We ran PBE+SOC on trigonal Sn<sub>3</sub>SiGe<sub>5</sub>C<sub>9</sub> (P31m) (remark: doubtful: it includes the strain energy of another functional's geometry) and found that its mixing enthalpy with respect to P3m1 SnSi<sub>2</sub>C<sub>3</sub> and P3m1 SnGe<sub>2</sub>C<sub>3</sub> is -0.631 meV atom⁻¹.

We ran PBE+SOC on trigonal Sn<sub>3</sub>Si<sub>5</sub>GeC<sub>9</sub> (P31m) (remark: doubtful: it includes the strain energy of another functional's geometry) and found that its mixing enthalpy with respect to P3m1 SnSi<sub>2</sub>C<sub>3</sub> and P3m1 SnGe<sub>2</sub>C<sub>3</sub> is -0.477 meV atom⁻¹.